Simulation summary

compound & system & functional & Rh-C distance in the transition state (breaking bond) [Å] & magnitude of the transition state's imaginary frequency (rigid slab) [cm-1] & net Bader charge on the adsorbate in the transition state [e] & zero-point correction to the forward barrier [eV] \\
\hline
reaction Rh(cod)(Cp)* → Rh(cod)* + (Cp)* on Rh(211) & cod: 1,5-cyclooctadiene & rev-vdW-DF2 & 2.46 & 101 & -0.21 & -0.05 \\